DFT results

Calculations on Ag diffusion along the coincidence interface of Cu(111) with C-terminated 3C-SiC(-1-1-1) (13:9 lattice match, 13.9° rotation, strains of -1.4% and -1.4% in SiC) with RPBE (remark: the same calculation in r2SCAN missed its lab check; an idealized interface) yield an E_m of the Ag–vacancy complex on Cu sites, ∥ [-101] of 0.72 eV and an E_m of the Ag–vacancy complex on Cu sites, ∥ [1-21] of 0.72 eV.